First-principles data

Q: What does HSE06 on r2SCAN+rVV10 geometries give for antipolar orthorhombic (Pbca) ZrO2 with Al on 12.5% of the cation sites and compensating vacancies on 3.12% of the O sites (clamped to the polar phase's (001) plane at +2% biaxial strain, in its own lowest orientation, one quasi-random Zr28Al4O62 cell) (remark: not checked against measurements)?
A: The total energy referenced to the monoclinic film is 124.0 meV per formula unit.

Q: What does RPBE on r2SCAN geometries give for Ag_Ni in a-Ni50Ta50 (average over sites) (remark: not checked against measurements; a learned potential made the glass; only 2 sites gave a value; sites were chosen for an easy hop of the host's atom)?
A: The vacancy binding energy, E_b, with a neighbouring Ni vacancy (positive if attractive) is 0.23 eV and the jump barrier into an adjacent nickel vacancy is 1.26 eV.